Computed values

We ran r2SCAN+rVV10 on the etch step HF(g) → F (on 1 Ga) + H (on 1 O) (HF splitting its H-F bond, starting over Ga and O) on β-Ga2O3(010) hydroxylated to 5.8 terminal OH and 5.8 bridging OH per nm² (simulation cell of 1.37 nm²) (remark: charges from the smooth valence density) and found that its Bader charge of the reacting Ga atom at the transition state is 1.96 e, its Bader charge of the reacting O atom at the transition state is -1.28 e, its Bader charge of the reacting F atom at the transition state is -0.84 e and its Bader charge of the reacting H atom at the transition state is 0.80 e.